Simulation summary

A Ga atom (bonded to 4 O; 3.35 Å from the defect) at an O vacancy holding two H (charge 0; as two H on metals; the missing O was bonded to 3 In and 1 Zn; nearest metals In at 1.8 Å, Zn at 2.0 Å, In at 2.2 Å, In at 2.6 Å and Ga at 3.5 Å) in non-crystalline InGaZnO4 was studied in HSE06 on r2SCAN geometries (remark: such values missed their lab check; a learned potential made the glass; includes a lasting rearrangement of the glass; the sign means little, as η is near 1), where its quadrupole coupling C_Q of ⁷¹Ga equals -10.1 MHz.